First-principles data

Al2NP (space group P3m1), at 2.5 GPa
functional: DFT-PBEsol
remark: without LO-TO splitting
highest zone-center phonon frequency: 655 cm⁻¹

orthorhombic Al$_{3}$Ni$_{6}$TaTi$_{2}$ (space group Immm)
functional: DFT-HSE06
formation energy: -0.6 eV per atom

trigonal S$_{6}$SnTaZr (space group P3m1)
functional: HSE06+D3(BJ)
volume: 20 Å³ per atom

rhombohedral AlAs$_{2}$Ga$_{3}$P$_{2}$ (space group R3m), +2% isotropic strain within the (11$\bar{2}$0) plane
functional: DD-r²SCANH
calculated band gap: 1.8 eV

L12 Pt3In (space group Pm-3m), +1.5% uniaxial strain along [111]
functional: DFT-PBEsol
remark: without LO-TO splitting
highest zone-center phonon frequency: 186 cm⁻¹

ZrTiZn4 (space group F-43m), +2.25% biaxial strain in the (001) plane
functional: DFT-r2SCAN
volume: 16 Å³ per atom

hexagonal MoPt$_{3}$ (space group P6$_{3}$/mmc)
functional: DFT-PBEsol
density of states within about 0.4 eV of the Fermi level: 0.813 states/eV per atom
highest zone-centre vibration of the computed cell: 211.2 cm⁻¹

trigonal Ti$_{2}$W$_{7}$ (space group P$\bar{3}$m1)
functional: EAM (force field)
shear modulus (Hill average): 123.9 GPa
Young's modulus (Hill average): 316.7 GPa
elastic constant C11: 413.5 GPa
elastic constant C12: 157.3 GPa
elastic constant C13: 144.1 GPa
elastic constant C33: 420.0 GPa

BaSrCaMoO6 (space group F-43m)
functional: PET-MAD-S 1.6 (machine-learned potential)
remark: without LO-TO splitting
highest zone-center phonon frequency: 824 cm⁻¹

monoclinic ScSrTe$_{4}$Y (space group P2/m)
functional: DFT-HSE06
mean electron effective mass: 0.38 electron masses

orthorhombic GePdSi (space group Pmn2$_{1}$)
functional: DFT-HSE06
remark: without LO-TO splitting
highest zone-center phonon frequency: 379 cm⁻¹

hexagonal CGeW$_{2}$ (space group P6$_{3}$/mmc)
functional: DFT-r2SCAN
volume: 13 Å³ per atom